According to vdW-DF-C09, vanadium at the zirconium position in HfN2Zr in P-6m2 (site fraction 1/9) (remark: doubtful: it includes the strain energy of another functional's geometry) has a substitution energy of 2.19 eV.

At the r2SCAN+rVV10 level, arsenic at the selenium position in HfS2Se2Zr in P-3m1 (site fraction 1/8) (remark: doubtful: it includes the strain energy of another functional's geometry) shows a substitution energy of 2.32 eV.

According to vdW-DF, gallium at the silicon position (site 1 of 2) in HfO8Si2Zr in I-4 (site fraction 1/4) (remark: doubtful: it includes the strain energy of another functional's geometry) has a substitution energy of 4.33 eV.

According to GGA-PBEsol, Pb substituting for Sn in Cd6SnSb in P4/mmm (1 in 4) has a substitution energy of 0.09 eV.

At the r²SCAN level, selenium at the tellurium position in chalcopyrite CuGaTe2 (site fraction 1/16) shows a substitution energy of -0.31 eV.

At the PET-OMat-S (machine-learned potential) level, Mn substituting for Sc in a sheet of ScBiSb2Se6 (1 in 4) shows a substitution energy of 3.33 eV.

At the r2SCAN+rVV10 level, lithium at the zinc position in kesterite Cu2GeTe4Zn (site fraction 1/5) (remark: doubtful) shows a substitution energy of -0.68 eV.

At the PET-OMat-S (machine-learned potential) level, mercury at the aluminum position (next to 1 As and 3 Sb) in Al3AsSb2 in P3m1 (site fraction 1/12) shows a substitution energy of 1.14 eV.

At the LDA level, Br substituting for S (next to 1 Zr) in Pb2ZrTiO4S2 in I4mm (1 in 6) shows a substitution energy of 0.65 eV.

According to GGA-PBE, Ca substituting for Na in NaHF2 in R-3m (1 in 8) has a substitution energy of 0.50 eV.

At the PET-MAD-S 1.6 (machine-learned potential) level, indium at the platinum position in PtSe4Zr in P-3m1 (site fraction 1/4) (remark: doubtful: it includes the strain energy of another functional's geometry) shows a substitution energy of 0.26 eV.

At the r²SCAN level, phosphorus at the oxygen position in cuprite-type Ag2O (site fraction 1/8) (remark: doubtful) shows a substitution energy of 1.65 eV.

According to r²SCAN, cadmium at the aluminum position in AlB2Cr2 MAB phase (+1% biaxial strain in the (100) plane (indexed on the ordered cell), 1 in 5) (remark: doubtful: it includes the strain energy of another functional's geometry) has a substitution energy of 2.64 eV.

According to LDA, As substituting for Se in wurtzite ZnSe in P63mc (under +2% of biaxial strain in the (0001) plane, 1 in 18) (remark: doubtful: it includes the strain energy of another functional's geometry) has a substitution energy of 2.13 eV.

At the r²SCAN level, zinc at the tin position in Cu3Sn in P6_3/mmc (site fraction 1/6) (remark: doubtful) shows a substitution energy of -0.14 eV.

At the r²SCAN level, selenium at the sulfur position in Pb2STe in R-3m (site fraction 1/7) (remark: doubtful: it includes the strain energy of another functional's geometry) shows a substitution energy of -0.03 eV.

At the GGA-PBEsol level, fluorine at the oxygen position (site 2 of 6) in MgO6Zn5 in P3m1 (site fraction 1/18) shows a substitution energy of 0.28 eV.

At the r²SCAN level, cobalt at the platinum position in pyrite-type PtSb2 in Pa-3 (site fraction 1/8) shows a substitution energy of 1.59 eV.

According to GGA-PBEsol, cobalt at the nickel position in Hg2Li4NiSn in R3m (site fraction 1/4) has a substitution energy of 0.77 eV.

At the GGA-PBE level, Mg substituting for Al (site 2 of 2) in GaAlAs2 in P3m1 (1 in 8) (remark: doubtful: it includes the strain energy of another functional's geometry) shows a substitution energy of 0.72 eV.

At the r²SCAN level, carbon at the nitrogen position in NNb in P-3m1 (site fraction 1/18) shows a substitution energy of 1.73 eV.

According to SevenNet-l3i5 (machine-learned potential), Si substituting for As in Ga4P2AsSb in Amm2 (1 in 4) has a substitution energy of 0.98 eV.

At the RPBE level, boron at the nitrogen position (next to 3 W and 2 Zr) in N2WZr in P-6m2 (site fraction 1/16) (remark: doubtful: it includes the strain energy of another functional's geometry) shows a substitution energy of 0.37 eV.

According to GGA-PBE, Ga substituting for Sn in SnGeSe4 in I-4 (1 in 5) has a substitution energy of 0.32 eV.